RPBE predicts that the PbSeSn2Te2 (11-20) surface (P3m1) (4.4 Å thin film) (remark: doubtful: it includes the strain energy of another functional's geometry) has a surface formation energy of 0.03 J/m².

DFT (PBE) gives the CoCu2 (111) surface (Fm-3m) (12.8 Å thin film) (remark: doubtful: the cells may differ in a second way, such as a distortion that only some of them made, so their differences needn't come from the stated change) a work function of 4.14 eV.